Calculated properties

cubic InP (indium phosphide) (No. 216) (stretched along [111], otherwise unconstrained) was studied in RPBE, where its true tensile stress (at 1% tensile strain) equals 0.95 GPa, its true tensile stress (at 2.5% tensile strain) equals 2.35 GPa, its true tensile stress (at 5% tensile strain) equals 4.54 GPa, its true tensile stress (at 7.5% tensile strain) equals 6.46 GPa, its true tensile stress (at 10% tensile strain) equals 7.99 GPa and its true tensile stress (at 12.5% tensile strain) equals 9.00 GPa. cubic GaAs (gallium arsenide) (No. 216) (tensile axis [100], superimposed isotropic tension held at 2 GPa, remaining stresses relaxed, with the hydrostatically expanded crystal as the stress and strain reference) was studied in RPBE, where its true tensile stress (at 15% tensile strain) equals 9.73 GPa, its true tensile stress (at 17.5% tensile strain) equals 10.9 GPa, its true tensile stress (at 20% tensile strain) equals 11.8 GPa, its true tensile stress (at 22.5% tensile strain) equals 12.5 GPa, its true tensile stress (at 25% tensile strain) equals 13.0 GPa and its true tensile stress (at 27.5% tensile strain) equals 13.4 GPa. A periodically ordered alloy containing 1 Y_Al per 6 Al lattice sites in AlN (aluminum nitride) (No. 186) (WZ structure, P31m Al5YN6 cell, charge state q = 0, tension ∥ [0001], other σij = 0) was studied in GGA-PBEsol, where its true tensile stress (at 1% tensile strain) equals 2.52 GPa, its true tensile stress (at 2.5% tensile strain) equals 6.40 GPa, its true tensile stress (at 5% tensile strain) equals 12.9 GPa, its true tensile stress (at 7.5% tensile strain) equals 19.1 GPa, its true tensile stress (at 10% tensile strain) equals 24.7 GPa and its true tensile stress (at 12.5% tensile strain) equals 29.5 GPa. Within RPBE, Si (Fd-3m) (under a constant hydrostatic pressure of 4 GPa, in tension along [111], other stresses relaxed, stress and strain counted from the hydrostatic state) is found to have a true tensile stress (at 1% tensile strain) of 1.84 GPa, a true tensile stress (at 2.5% tensile strain) of 4.54 GPa, a true tensile stress (at 5% tensile strain) of 8.86 GPa, a true tensile stress (at 7.5% tensile strain) of 12.8 GPa, a true tensile stress (at 10% tensile strain) of 16.3 GPa and a true tensile stress (at 12.5% tensile strain) of 19.2 GPa. cubic Al (No. 225) (stretched along [221], otherwise unconstrained) was studied in RPBE, where its true tensile stress (at 1% tensile strain) equals 0.78 GPa, its true tensile stress (at 2.5% tensile strain) equals 1.85 GPa, its true tensile stress (at 5% tensile strain) equals 3.38 GPa, its true tensile stress (at 7.5% tensile strain) equals 4.47 GPa, its true tensile stress (at 10% tensile strain) equals 5.06 GPa and its true tensile stress (at 12.5% tensile strain) equals 5.21 GPa. cubic Ni-Al compound NiAl (No. 221) (constant hydrostatic P = 8 GPa, tension ∥ [111], other σij relaxed, σ and ε referenced to the state under P alone) was studied in RPBE (remark: past the first instability in r2SCAN), where its true tensile stress (at 15% tensile strain) equals 23.3 GPa, its true tensile stress (at 17.5% tensile strain) equals 24.1 GPa, its true tensile stress (at 20% tensile strain) equals 24.7 GPa, its true tensile stress (at 22.5% tensile strain) equals 25.0 GPa, its true tensile stress (at 25% tensile strain) equals 25.2 GPa and its true tensile stress (at 27.5% tensile strain) equals 25.0 GPa. cubic TiN (titanium nitride) (No. 225) (stretched along [221], otherwise unconstrained) was studied in RPBE, where its true tensile stress (at 1% tensile strain) equals 4.11 GPa, its true tensile stress (at 2.5% tensile strain) equals 10.0 GPa, its true tensile stress (at 5% tensile strain) equals 19.1 GPa, its true tensile stress (at 7.5% tensile strain) equals 27.2 GPa, its true tensile stress (at 10% tensile strain) equals 34.1 GPa and its true tensile stress (at 12.5% tensile strain) equals 39.8 GPa. Within GGA-PBEsol, CoSi2 (Fm-3m) (fluorite-type structure, in tension along [110], other stresses relaxed) (remark: past the first instability in r2SCAN) is found to have a true tensile stress (at 14.4% tensile strain) of 27.4 GPa, a true tensile stress (at 15% tensile strain) of 27.4 GPa, a true tensile stress (at 15.3% tensile strain) of 25.6 GPa, a true tensile stress (at 15.6% tensile strain) of 25.0 GPa, a true tensile stress (at 16.2% tensile strain) of 24.3 GPa and a true tensile stress (at 17.5% tensile strain) of 23.2 GPa.